Simulation summary

CCSD(T)//ωB97X-D3(BJ) predicts that the gas-phase dissociation InMe2Br → InMe2 + Br (remark: not checked against measurements) has a 0 K bond dissociation energy of 3.80 eV.
PBE0-D3(BJ)//ωB97X-D3(BJ) predicts that the gas-phase dissociation Ta(NtBu)Br3 → Ta(NtBu)Br2 + Br (remark: not checked against measurements) has a 0 K bond dissociation energy of 4.26 eV.
ωB97M-V//ωB97X-D3(BJ) predicts that the gas-phase dissociation ZnMe(SH) → Zn(SH) + CH3 (remark: not checked against measurements) has a 0 K bond dissociation energy of 3.16 eV.
CCSD(T)//ωB97X-D3(BJ) gives the unimolecular gas-phase decomposition of SiF2(NH2) to SiF2 + NH2 (remark: not checked against measurements) a 0 K bond dissociation energy of 2.52 eV.
ωB97M-V//ωB97X-D3(BJ) predicts that the unimolecular gas-phase decomposition of BCl(NH2) to BCl + NH2 (remark: not checked against measurements) has a 0 K bond dissociation energy of 3.98 eV.
PBE0-D3(BJ)//ωB97X-D3(BJ) gives the removal of one fluorine atom from an isolated MoSF3 molecule to leave MoSF2 (remark: not checked against measurements) a 0 K bond dissociation energy of 4.53 eV.
CCSD(T)//ωB97X-D3(BJ) predicts that the gas-phase dissociation V(OMe)2 → V(OMe) + OCH3 (remark: not checked against measurements) has a 0 K bond dissociation energy of 5.10 eV.
CCSD(T)//ωB97X-D3(BJ) gives the gas-phase dissociation BCl3 → BCl2 + Cl (remark: not checked against measurements) a 0 K bond dissociation energy of 5.04 eV.
r2SCAN-D4//ωB97X-D3(BJ) gives the gas-phase dissociation GaMe(SiMe3) → Ga(SiMe3) + CH3 (remark: not checked against measurements) a 0 K bond dissociation energy of 1.87 eV.
ωB97M-V//ωB97X-D3(BJ) gives the gas-phase dissociation Si(OH)(OMe)2 → Si(OMe)2 + OH (remark: not checked against measurements) a 0 K bond dissociation energy of 3.19 eV.
PBE0-D3(BJ)//ωB97X-D3(BJ) gives the removal of one chlorine atom from an isolated ZnCl2(C2H4) molecule to leave ZnCl(C2H4) (remark: not checked against measurements) a 0 K bond dissociation energy of 4.07 eV.
B2GP-PLYP-D3(BJ)//ωB97X-D3(BJ) predicts that the gas-phase dissociation NiCl2(py) → NiCl2 + pyridine (py: pyridine) (remark: not checked against measurements) has a 0 K bond dissociation energy of 1.50 eV.
PBE0-D3(BJ)//ωB97X-D3(BJ) gives the removal of one iodine atom from an isolated YI2(OH) molecule to leave YI(OH) (remark: not checked against measurements) a 0 K bond dissociation energy of 3.88 eV.
ωB97M-V//ωB97X-D3(BJ) predicts that the unimolecular gas-phase decomposition of RuF(CO)4 to RuF(CO)3 + CO (remark: not checked against measurements) has a 0 K bond dissociation energy of 0.83 eV.
r2SCAN-D4//ωB97X-D3(BJ) predicts that the gas-phase dissociation PH(tBu) → PH + tBu (remark: not checked against measurements) has a 0 K bond dissociation energy of 2.35 eV.
B2GP-PLYP-D3(BJ)//ωB97X-D3(BJ) gives the removal of one bromine atom from an isolated CFBrI molecule to leave CFI (remark: not checked against measurements) a 0 K bond dissociation energy of 2.11 eV.
B2GP-PLYP-D3(BJ)//ωB97X-D3(BJ) predicts that the removal of one fluorine atom from an isolated SnF3(OH) molecule to leave SnF2(OH) (remark: not checked against measurements) has a 0 K bond dissociation energy of 4.58 eV.
r2SCAN-D4//ωB97X-D3(BJ) predicts that the unimolecular gas-phase decomposition of CoBr(CO)3 to CoBr(CO)2 + CO (remark: not checked against measurements; a ground state's spin is unsure) has a 0 K bond dissociation energy of 1.25 eV.
PBE0-D3(BJ)//ωB97X-D3(BJ) predicts that the gas-phase dissociation YCl2(OEt) → YCl(OEt) + Cl (remark: not checked against measurements) has a 0 K bond dissociation energy of 5.21 eV.
ωB97M-V//ωB97X-D3(BJ) gives the gas-phase dissociation La(iPrCp)2 → La(iPrCp) + iPrCp (remark: not checked against measurements; a ground state's spin is unsure; spin-contaminated) a 0 K bond dissociation energy of 4.28 eV.
B2GP-PLYP-D3(BJ)//ωB97X-D3(BJ) predicts that the gas-phase dissociation ZnCl2(NCMe) → ZnCl(NCMe) + Cl (NCMe: acetonitrile) (remark: not checked against measurements) has a 0 K bond dissociation energy of 4.56 eV.
r2SCAN-D4//ωB97X-D3(BJ) gives the removal of one chlorine atom from an isolated IrFCl3 molecule to leave IrFCl2 (remark: not checked against measurements) a 0 K bond dissociation energy of 2.85 eV.
ωB97M-V//ωB97X-D3(BJ) predicts that the gas-phase dissociation CF3OCHF2 → CHF2OCF2 + F (parent molecule: difluoromethyl trifluoromethyl ether) (remark: not checked against measurements) has a 0 K bond dissociation energy of 5.49 eV.
B2GP-PLYP-D3(BJ)//ωB97X-D3(BJ) predicts that the gas-phase dissociation SOI2 → SOI + I (remark: not checked against measurements) has a 0 K bond dissociation energy of 1.05 eV.
r2SCAN-D4//ωB97X-D3(BJ) gives the removal of one hydrogen atom from an isolated SiH2(NiPr2) molecule to leave SiH(NiPr2) (remark: not checked against measurements) a 0 K bond dissociation energy of 2.34 eV.
CCSD(T)//ωB97X-D3(BJ) gives the gas-phase dissociation InCl2(NMe2) → InCl(NMe2) + Cl (remark: not checked against measurements) a 0 K bond dissociation energy of 3.75 eV.
PBE0-D3(BJ)//ωB97X-D3(BJ) predicts that the splitting of HCl(g) into atomic chlorine and atomic hydrogen (remark: not checked against measurements) has a 0 K bond dissociation energy of 4.30 eV.
r2SCAN-D4//ωB97X-D3(BJ) predicts that the unimolecular gas-phase decomposition of W(OH)2 to W(OH) + OH (remark: not checked against measurements; a ground state's spin is unsure) has a 0 K bond dissociation energy of 5.32 eV.
CCSD(T)//ωB97X-D3(BJ) predicts that the gas-phase dissociation SiCl3(OMe) → SiCl2(OMe) + Cl (remark: not checked against measurements) has a 0 K bond dissociation energy of 4.84 eV.
ωB97M-V//ωB97X-D3(BJ) predicts that the gas-phase dissociation CuCl(py) → CuCl + pyridine (py: pyridine) (remark: not checked against measurements) has a 0 K bond dissociation energy of 1.84 eV.
PBE0-D3(BJ)//ωB97X-D3(BJ) predicts that the gas-phase dissociation Ru(allyl)Cl(CO)3 → Ru(allyl)Cl(CO)2 + CO (remark: not checked against measurements) has a 0 K bond dissociation energy of 1.62 eV.
r2SCAN-D4//ωB97X-D3(BJ) gives the removal of one chlorine atom from an isolated SbClBr molecule to leave SbBr (remark: not checked against measurements) a 0 K bond dissociation energy of 3.24 eV.